{"compound": "V at the [1-10] Σ19 (116) symmetric tilt grain boundary in bcc Mo", "system": "substituting for Mo 0.9 Å from the boundary plane, one solute atom per 0.61 nm²", "method": "DFT (r2SCAN)", "remark": "this method missed its lab check", "segregation energy from a substitutional site in bulk Mo (negative if bound) [eV]": -0.12}
{"compound": "Nb at the Mo/TaN coincidence phase boundary, (110) plane of Mo against the N-terminated (0001) plane of WC-type TaN", "system": "one solute atom per 1.05 nm², matched at 15:14 surface cells, rotated by 0.4°, TaN strained by 1.4% and -0.7%", "method": "DFT (PBEsol)", "remark": "not checked against measurements; an idealized interface, with no sites tried inside the TaN", "segregation energy from a substitutional site in bulk Mo (negative if bound) (most stable site) [eV]": -0.57}
{"compound": "P at the Mo(001)/TiN(001) coincidence interface", "system": "substituting for Mo 1.7 Å from the interface plane, one solute atom per 0.79 nm², matched at 8:9 surface cells, rotated by 45°, TiN strained by -0.7% and -0.7%", "method": "DFT (r2SCAN)", "remark": "not checked against measurements; an idealized interface, with no sites tried inside the TiN", "segregation energy from a substitutional site in bulk Mo (negative if bound) [eV]": -2.21}
{"compound": "Ru at the coincidence interface of Mo(110) with bcc Ta(110)", "system": "substituting on the most compressed Mo site, one solute atom per 0.63 nm², matched at 9:8 surface cells, rotated by 19.5°, Ta strained by 1.1% and 1.1%", "method": "DFT (r2SCAN)", "remark": "not checked against measurements; an idealized interface, with no sites tried inside the Ta; an atom of the conductor has entered the other material", "segregation energy from a substitutional site in bulk Mo (negative if bound) [eV]": -0.02}
{"compound": "Ru at the coincidence interface of Mo(110) with N-terminated wurtzite AlN(000-1)", "system": "one solute atom per 0.84 nm², matched at 6:5 surface cells, rotated by 19.5°, AlN strained by 1.4% and -0.6%", "method": "DFT (r2SCAN)", "remark": "not checked against measurements; an idealized interface, with no sites tried inside the AlN", "segregation energy from a substitutional site in bulk Mo (negative if bound) (most stable site) [eV]": -0.62}
{"compound": "V at the Mo/β-Si3N4 coincidence phase boundary, (110) plane of Mo against (0001) plane of β-Si3N4", "system": "substituting for Mo 1.2 Å from the interface plane, one solute atom per 1.05 nm², matched at 15:2 surface cells, rotated by 19.5°, Si3N4 strained by 3.6% and 1.5%", "method": "DFT (r2SCAN)", "remark": "not checked against measurements; an idealized interface, with no sites tried inside the Si3N4", "segregation energy from a substitutional site in bulk Mo (negative if bound) [eV]": -0.05}